Simulation summary

[DFT-r2SCAN] excess boron atom in a-Ta36Si14N50, in one cell, at the highest saddle of the easiest endless path, with nearby atoms N 1.54, N 1.57, Si 2.08, Ta 2.34, Ta 2.34, Ta 2.79 Å away, without zero-point energy (remark: not checked against measurements; the glass itself settled at a site, which makes this unsure; the glass itself settled at a saddle, which makes this unsure; a most stable site has a host atom moved to another place, and a lower one may have been missed; for H in metallic glasses such barriers are mostly above the measured ones; a learned potential made the glass): diffusion energy barrier = 3.52 eV
[PBEsol on rescaled r²SCAN geometries] excess boron atom in a-W2N, mean over cells, without zero-point energy (remark: not checked against measurements; the glass itself settled at a site, which makes this unsure; a most stable site has a host atom moved to another place, and a lower one may have been missed; a cell of the glass isn't fully settled; the settled glass's own saddles weren't calculated, which makes the barrier unsure; for H in metallic glasses such barriers are mostly above the measured ones; a learned potential made the glass): diffusion energy barrier = 3.04 eV
[DFT-r2SCAN] excess sulfur atom in a-TiN, mean over cells, without zero-point energy (remark: not checked against measurements; a site's energy may be too low, if the glass itself settled; a most stable site has a host atom moved to another place, and a lower one may have been missed; an unconverged hop may be higher; one hop may have a higher saddle; for H in metallic glasses such barriers are mostly above the measured ones; a learned potential made the glass): diffusion energy barrier = 4.95 eV
[DFT-r2SCAN] excess argon atom in a-TiSi, mean over cells, without zero-point energy (remark: not checked against measurements; a site's energy may be too low, if the glass itself settled; a most stable site has a host atom moved to another place, and a lower one may have been missed; the chain of hops may not join up in DFT; for H in metallic glasses such barriers are mostly above the measured ones; a learned potential made the glass): diffusion energy barrier = 3.20 eV